Simulation summary

When HfTi3C4 in C2/m is calculated with r2SCAN meta-GGA, the electronic density of states near the Fermi level (within about 0.2 eV) is 0.127 states/eV per atom.

Experimentally, MnBr2 (trigonal, P-3m1) at ambient pressure has an ordered moment of 5 μB (for Mn, 1.35 K). When MnBr2 in C2/m (pressure: 3 GPa) is calculated with WC, the largest local spin magnetic moment μ_spin is 4.243 μ_B.